Simulation summary

| Crystal | Symmetry | Case | Theory | Result |
|---|---|---|---|---|
| triclinic VCrP$_{2}$O$_{8}$F$_{2}$ | P$\bar{1}$, triclinic | neutral Cr-on-P antisite, 28 atoms/cell | DFT (PBEsol) | theoretical energy separation between the highest filled and lowest empty states 0.000 eV |
| tetragonal SnIn$_{2}$ZnAs$_{4}$ | I$\bar{4}$2m, tetragonal | Ga substitutional on Zn, substituted fraction x = 1/4 | DFT-LDA | theoretical energy separation between the highest filled and lowest empty states 0.000 eV |
| monoclinic Hg$_{3}$SSe$_{2}$ | Cm, monoclinic | In substitutional on Hg (next to 1 S and 3 Se), substituted fraction x = 1/18 | DFT (PBEsol) | theoretical energy separation between the highest filled and lowest empty states 0.000 eV |
| orthorhombic CdRb$_{2}$Ge | Cmcm, orthorhombic | - | DFT (PBEsol) | theoretical energy separation between the highest filled and lowest empty states 0.159 eV |
| orthorhombic ordered Cd$_{0.2}$Hg$_{0.8}$Se$_{0.4}$Te$_{0.6}$ | F222, orthorhombic | - | HSE06 hybrid DFT | theoretical energy separation between the highest filled and lowest empty states 0.092 eV |
| Hg2Zn2Se3Te | R3m | Sb substituting for Te, 1 in 4 | HSE06 hybrid DFT | theoretical energy separation between the highest filled and lowest empty states 0.000 eV |
| atokite (SnPd$_{3}$) | - | - | optB88-vdW | theoretical energy separation between the highest filled and lowest empty states 0.000 eV |
| triclinic Mo$_{2}$Cu$_{3}$O$_{9}$ | P$\bar{1}$, triclinic | H substitutional on O (site 3 of 9), substituted fraction x = 1/18 | HSE06 hybrid DFT | theoretical energy separation between the highest filled and lowest empty states 1.028 eV; total spin moment per cell 5 μB; maximum spin magnetic moment on a single atom 0.736 μB |